Calculated properties

r²SCAN+rVV10 run on orthorhombic Al1 Cs2 Li1 Sb2 (space group Ibam) finished: heat of formation = -0.67 eV atom⁻¹
r²SCAN+rVV10 run on monoclinic La4 P1 Si1 Te2 (space group P2/m) finished: ρ × λ (worst axis) = 36.0 ×10⁻¹⁶ Ω m²
r²SCAN+U shifted to the HSE06 gap run on triclinic Mn2 O5 P1 (space group P-1) finished: calculated optical absorption onset relative to Eg = 0.15 eV, direct absorption onset at α = 10 μm⁻¹ = 2.39 eV, 589 nm absorption coefficient due to k-conserving transitions = 0.00 per μm, maximum theoretical PV efficiency for a 0.5-micrometer-thick absorber (direct absorption only) = 13.4 %
r²SCAN+rVV10 shifted to the HSE06 gap run on triclinic C24H28B2N4Ni (space group P-1) finished: index of refraction at 35° to the a-axis for a wavelength of 589 nm = 1.67, refractive index at 51° from [001] at a wavelength of 589 nm = 1.82, principal refractive index at 589 nm (38° from b) = 1.87